According to HSE06 on r²SCAN geometries, an H atom (neighbours Zn at 1.63 Å (which has 3 O), Zn at 2.13 Å (4 O), In at 2.21 Å (4 O); nearest O at 2.75 and 3.02 Å) at an O vacancy holding two H (charge +2; as one H on metal and a hydroxyl; the missing O was bonded to 2 In and 2 Zn; nearest metals Zn at 1.9 Å, Zn at 2.0 Å, In at 2.3 Å, In at 2.7 Å and Ga at 3.5 Å) in amorphous InGaZnO4 of low density (5.24 g/cm³) (remark: such values missed their lab check, which had only other elements; a learned potential made the glass) has a ²H quadrupole coupling constant C_Q of 0.057 MHz and an EFG asymmetry parameter η of 0.35.
At the RPBE-D3//r²SCAN+rVV10 level, pyridine adsorbed on chlorinated monoclinic HfO2(-111), with 2.3 terminal Cl and 6.9 bridging Cl per nm² (molecularly adsorbed at 0.76 per nm²) (remark: not checked against measurements) shows an E<sub>slab</sub>+ads − E<sub>slab</sub> − E<sub>ads</sub>,free of -0.44 eV.
According to DD-r²SCAN, Se on O's site in alpha-quartz SiO2 (space group P3221) (net spin 1 μB at charge +1 and 0 μB at charge 0) (remark: such values missed their lab check) has a photon energy of vertical emission on electron capture at charge +1, if radiative of 5.74 eV, a Franck-Condon photoionization energy for electron release from charge 0 of 7.90 eV, a vertical transition energy for radiative hole capture, initial charge state 0 of 2.68 eV and an E<sub>opt</sub> (vertical), hole photoionization to the valence band from charge +1 of 4.84 eV.
At the DD-RSH-CAM level, an interstitial Zn atom in gamma-InSe (space group R3m, #160) (remark: a lower state may be missing; a charge may not be stable; this method missed its lab check) shows a double donor level (+/2+) above E<sub>v</sub> of 1.04 eV, a double donor level (+/2+) below E<sub>c</sub> of 0.41 eV, a donor level (0/+) above E<sub>v</sub> of 1.26 eV and a donor level (0/+) below E<sub>c</sub> of 0.19 eV.